Simulation summary

| Compound | System | Method | Remark | Mean energy of the third-lowest majority-spin Ti d conduction-band level relative to the VBM [eV] | Bottom of the third-lowest majority-spin Ti d level in the conduction band (above the valence band edge) [eV] | Top of the third-lowest majority-spin Ti d level in the conduction band (above the valence band edge) [eV] | Occupation of the third-lowest majority-spin Ti d level in the CB [%] | Share on Ti of the third-lowest majority-spin Ti d level in the conduction band [%] |
|---|---|---|---|---|---|---|---|---|
| GaN (P63mc) with Ti on 2.78% of the Ga sites (1.2×10²¹ cm⁻³) | periodic array of neutral dopants, at the undoped r2SCAN lattice, site symmetry m, no spin-orbit coupling | LAK on r2SCAN geometries | not checked against measurements; another form is close in energy, and other methods may prefer it; dopant states pin the Fermi level, so the carrier count is an estimate | 4.72 | 4.21 | 5.20 | 0.0 | 52 |